| crystal | case | method | one third of the trace of the static dielectric tensor at fixed strain | lowest principal static dielectric constant at constant strain | intermediate principal clamped static permittivity ε^S | largest principal static dielectric constant at fixed strain |
|---|---|---|---|---|---|---|
| La-substituted m-phase ZrO<sub>2</sub> (P21/c) with a La cation fraction of 18.8% and a compensating O-vacancy fraction of 4.69% | 0 GPa, Zr<sub>26</sub>La<sub>6</sub>O<sub>61</sub> quasirandom supercell, single configuration | HSE06 | 21.0 | 18.6 | 21.3 | 23.0 |